First-principles data

MgZr5In6 [C2/m] | r2SCAN | plasma frequency 2.81 eV | square root of the mean-square Fermi velocity 3.64 ×10⁵ m/s | resistivity–mean free path product (ρλ) 25.1 ×10⁻¹⁶ Ω m² | lowest free-carrier plasma energy 2.25 eV | largest principal value of ω_p 3.29 eV | ρλ along the most favorable axis 19.8 ×10⁻¹⁶ Ω m²